DFT results

[EAM (force field)] tetragonal Al5PtTi4 [P4/m, tetragonal], +2.4% uniaxial strain along [001] (remark: doubtful: it relaxed to a cell whose proportions differ from the given one's by over 8%): strain energy per atom = 1.907 meV atom⁻¹, σ (uniaxial, tension positive) = 1.313 GPa
[r2SCAN] B2SbAs [Cm], +3% uniaxial strain along [100], other dimensions held (remark: doubtful: two programs disagree under PBEsol): strain energy per atom = 11.54 meV atom⁻¹